An O atom (of a hydroxyl; neighbours In at 2.18 Å (which has 6 O), In at 2.19 Å (6 O); H at 0.981 Å; 0.98 Å from the defect) at interstitial H (charge +1; as a hydroxyl; nearest metals In at 2.7 Å, In at 2.7 Å, In at 2.7 Å, Ga at 3.0 Å and In at 3.3 Å) in non-crystalline In-Ga oxide of metal composition In:Ga = 1:1 was studied in r2SCAN meta-GGA (remark: not checked against measurements; a learned potential made the glass; without the cell's charged background, about 0.2 eV higher per unit of positive charge; with the core hole its sign may differ), where its initial-state O 1s binding-energy shift (relative to its element's mean in the defect-free film) equals 0.26 eV and its initial-state O 1s binding-energy shift (relative to the same atom without the defect) equals 0.58 eV. Within r2SCAN meta-GGA, an O atom (bonded to 2 In, 1 Ga and 1 Zn; 2.81 Å from the defect) at interstitial H (charge -1; as H on metal; nearest metals Zn at 1.7 Å, In at 1.8 Å, In at 2.7 Å, Zn at 3.3 Å and In at 3.4 Å) in amorphous oxide with a metal composition of In:Ga:Zn = 1:3:6 (remark: not checked against measurements; a learned potential made the glass; usually not the lowest form at this charge; without the cell's charged background, about 0.2 eV higher per unit of positive charge; with the core hole its sign may differ) is found to have an initial-state O 1s binding-energy shift (relative to its element's mean in the defect-free film) of -0.57 eV and an initial-state O 1s binding-energy shift (relative to the same atom without the defect) of -0.05 eV. An O atom (bonded to 1 Ga and 3 Zn; 2.77 Å from the defect) at an O vacancy holding one H (charge +1; as H on metal; the missing O was bonded to 1 In, 1 Ga and 1 Zn; nearest metals Ga at 1.5 Å, Zn at 2.4 Å, In at 3.3 Å, Zn at 3.4 Å and Zn at 3.4 Å) in low-density amorphous InGaZnO₄ (5.24 g/cm³) was studied in r2SCAN meta-GGA (remark: not checked against measurements; a learned potential made the glass; without the cell's charged background, about 0.2 eV higher per unit of positive charge; with the core hole its sign may differ), where its initial-state O 1s binding-energy shift (relative to its element's mean in the defect-free film) equals 0.45 eV and its initial-state O 1s binding-energy shift (relative to the same atom without the defect) equals 0.34 eV. Within r2SCAN meta-GGA, an O atom (neighbours Ga at 1.80 Å (which has 4 O), Ga at 1.97 Å (5 O), In at 2.16 Å (6 O), In at 2.30 Å (5 O); 2.64 Å from the defect) at interstitial H (charge -1; as H on metal; nearest metals In at 1.9 Å, In at 1.9 Å, Ga at 2.7 Å, Ga at 2.8 Å and Ga at 3.3 Å) in amorphous In-Ga oxide (In:Ga = 1:2) (remark: not checked against measurements; a learned potential made the glass; usually not the lowest form at this charge; without the cell's charged background, about 0.2 eV higher per unit of positive charge; with the core hole its sign may differ) is found to have an initial-state O 1s binding-energy shift (relative to its element's mean in the defect-free film) of 0.42 eV and an initial-state O 1s binding-energy shift (relative to the same atom without the defect) of 0.53 eV. An O atom (bonded to 2 In and 2 Ga; 3.24 Å from the defect) at interstitial H (charge -1; as a hydroxyl; nearest metals In at 2.8 Å, In at 2.8 Å, In at 2.9 Å, In at 3.0 Å and In at 3.1 Å) in amorphous In-Ga-Zn oxide (In:Ga:Zn = 2:1:1) was studied in r2SCAN meta-GGA (remark: not checked against measurements; a learned potential made the glass; it may ionize in a larger cell; metals trap two of the electrons, and in HSE06 such forms are almost never as stable as charge +1; includes a lasting rearrangement of the glass; without the cell's charged background, about 0.2 eV higher per unit of positive charge; with the core hole its sign may differ), where its initial-state O 1s binding-energy shift (relative to its element's mean in the defect-free film) equals -0.17 eV and its initial-state O 1s binding-energy shift (relative to the same atom without the defect) equals -0.46 eV. An O atom (bonded to 1 In and 2 Zn; to 1 In and 3 Zn without the defect; 3.30 Å from the defect) at an O vacancy (charge +2; the missing O was bonded to 2 In and 1 Ga; nearest metals Ga at 2.0 Å, Ga at 2.4 Å, In at 2.4 Å, In at 3.0 Å and Ga at 3.0 Å) in amorphous In-Ga-Zn oxide (In:Ga:Zn = 1:3:2) was studied in r2SCAN meta-GGA (remark: not checked against measurements; a learned potential made the glass; includes a lasting rearrangement of the glass; without the cell's charged background, about 0.2 eV higher per unit of positive charge; with the core hole its sign may differ), where its initial-state O 1s binding-energy shift (relative to its element's mean in the defect-free film) equals -0.47 eV and its initial-state O 1s binding-energy shift (relative to the same atom without the defect) equals -0.25 eV. An O atom (bonded to 2 In and 1 Ga; 3.46 Å from the defect) at an O vacancy holding one H (charge +1; as H on metal; the missing O was bonded to 2 In, 1 Ga and 1 Zn; nearest metals In at 2.0 Å, In at 2.2 Å, Zn at 2.5 Å, Ga at 2.8 Å and Zn at 3.6 Å) in amorphous oxide with a metal composition of In:Ga:Zn = 5:1:3 was studied in r2SCAN meta-GGA (remark: not checked against measurements; a learned potential made the glass; the structure isn't a minimum in HSE06; without the cell's charged background, about 0.2 eV higher per unit of positive charge; with the core hole its sign may differ), where its initial-state O 1s binding-energy shift (relative to its element's mean in the defect-free film) equals 0.21 eV and its initial-state O 1s binding-energy shift (relative to the same atom without the defect) equals -0.01 eV. Within r2SCAN meta-GGA, an O atom (bonded to 1 In and 3 Zn; 3.83 Å from the defect) at interstitial H (charge -1; as a hydroxyl; nearest metals Zn at 2.2 Å, Zn at 2.4 Å, Zn at 2.4 Å, Zn at 2.4 Å and Zn at 2.4 Å) in amorphous In-Zn oxide (In:Zn = 1:3) (remark: not checked against measurements; a learned potential made the glass; it may ionize in a larger cell; metals trap two of the electrons, and in HSE06 such forms are almost never as stable as charge +1; without the cell's charged background, about 0.2 eV higher per unit of positive charge; with the core hole its sign may differ) is found to have an initial-state O 1s binding-energy shift (relative to its element's mean in the defect-free film) of 0.04 eV and an initial-state O 1s binding-energy shift (relative to the same atom without the defect) of 0.00 eV.